Simulation summary

PBEsol gives F diffusion along the coincidence interface of Ru(0001) with Si-terminated 3C-SiC(111) (matched at 4:3 surface cells, rotated by 30°, SiC strained by 1.4% and 1.4%) (remark: the same calculation in r2SCAN missed its lab check; an idealized interface; not relaxed in its magnetic state) an energy of the F_Ru–v_Ru pair above the most favourable F configuration there of 0.93 eV.